Calculated properties

PET-MAD-S 1.6+D3(BJ) (machine-learned potential) predicts that orthorhombic Cs3NbO4 [Imm2] (remark: without LO-TO splitting) has a highest zone-center phonon of 801 cm⁻¹.
r2SCAN predicts that tetragonal MoRh4Cu [I422] has a calculated band gap of 0.00 eV.